First-principles data

bare, unpassivated (0001) surface of the α polymorph of Al₂O₃, C atom (in CH3Zn; bonded to 3 H and Zn) of reacted ZnMe2 (split into CH3Zn (on O) and CH3 (on Al)), adsorbed at a surface density of 0.73 × 10¹⁴ per cm²
functional: r2SCAN ΔSCF on r2SCAN+rVV10 geometries
remark: not checked against measurements; other products may be lower
core-level C 1s binding-energy shift (relative to C bonded to 3 H and Zn in gaseous ZnMe2): -1.55 eV
initial-state part of the C 1s shift (relative to C bonded to 3 H and Zn in gaseous ZnMe2): -0.61 eV
final-state (screening) part of the C 1s shift (relative to C bonded to 3 H and Zn in gaseous ZnMe2): -0.94 eV

amorphous indium gallium zinc oxide with an atomic ratio of In:Ga:Zn = 3:1:1, In atom (with a share of the trapped electrons; neighbours O at 2.08, 2.26, 2.30 and 2.30 Å; nearest metal Zn at 2.89 Å; 1.92 Å from the defect) at an O vacancy (charge 0; the missing O was bonded to 2 In and 1 Zn; nearest metals In at 1.7 Å, Zn at 1.8 Å, In at 1.9 Å, In at 3.3 Å and Zn at 3.3 Å)
functional: HSE06 on r2SCAN geometries
remark: such values missed their lab check, which had only other elements; a learned potential made the glass; it may ionize in a larger cell; includes a lasting rearrangement of the glass
¹¹⁵In C_Q: -385 MHz
electric-field-gradient (EFG) asymmetry η: 0.53

c-elemental silicon, complex formed by a substitutional N impurity and O at an interstitial site, charge +1, Cs symmetry, atom: the defect's N, with 4 Si as neighbours
functional: r²SCAN
single-atom spring constant k_max along the stiffest direction with all other atoms clamped: 15.1 eV/Å²
middle eigenvalue of the on-site force-constant matrix with all other atoms held fixed: 9.17 eV/Å²
on-site force constant along the softest direction (all other atoms fixed): 7.51 eV/Å²

Cu self-diffusion along the Σ7 (111) twist grain boundary in fcc Cu
functional: GGA-PBEsol
remark: the same calculation in r2SCAN missed its lab check
energy required to form a Cu vacancy: 0.82 eV
E_f(Cu_i): 2.47 eV

wurtzite aluminium nitride [P6₃mc], O at an interstitial site, defect charge +1, spin moment 1 μB, 1×10²⁰ defects per cm³, phonon-electron scattering not included
functional: r2SCAN + T-matrix and Boltzmann transport
remark: this method missed its lab check on dopants that give free carriers; the defect's scattering is probably a little low; leaves out scattering by the defect's spin or reorientation
average phonon-defect scattering rate at 2 THz due to force-constant changes only: 0.28 ns⁻¹
average phonon-defect scattering rate at 3 THz due to force-constant changes only: 1.8 ns⁻¹
average phonon-defect scattering rate at 4 THz due to force-constant changes only: 7.6 ns⁻¹
average phonon-defect scattering rate at 6 THz due to force-constant changes only: 100 ns⁻¹
average phonon-defect scattering rate at 8 THz due to force-constant changes only: 100 ns⁻¹
average phonon-defect scattering rate at 12 THz due to force-constant changes only: 58 ns⁻¹

alpha-quartz silicon dioxide [P3₂21], Os incorporated on the Si sublattice, charge +1, spin 1/2, about C2 symmetry, nucleus: Si with 4 O at 1.60 to 1.62 Å, 5.56 Å from the atom with the most spin, mean of 2 alike
functional: HSE
net unpaired spin inside the atomic Voronoi polyhedron: 0.000 electrons

beta-gallia [C2/m], N incorporated on the O sublattice, charge +2, at a 3-fold site of O, C1 symmetry, local vibrational mode: the only one, mainly a stretch of O-N
functional: r²SCAN
remark: its lab check passed, but had no case like this
harmonic wavenumber: 1076 1/cm
harmonic frequency ω with nitrogen-15 substituted for the defect's nitrogen-14 atom: 1055 1/cm
harmonic wavenumber after ¹⁶O → ¹⁸O isotopic substitution of one oxygen atom 1.37 Å from the defect's nitrogen: 1050 1/cm

gas-phase reaction Si(CH3)3(N(CH3)2) → Si(CH3)(N(CH3)2) + C2H6
functional: ωB97M-V//PBE0-D3(BJ)
remark: not checked against measurements
ΔH_298K of reaction: 200.5 kJ/mol